Computed values

crystal, case, theory, remark, mean number of Ni neighbours of Ni, mean Ni-Zr coordination number (Zr around central Ni), mean Zr-Ni coordination number (Ni around central Zr), mean number of Zr neighbours of Zr
"Zr61Ni39, amorphous phase", "non-spin-polarized, neighbour cutoff = sum of covalent radii + 0.45 Å", DFT-r2SCAN, a learned potential made the glass, 1.74, 7.74, 4.95, 9.42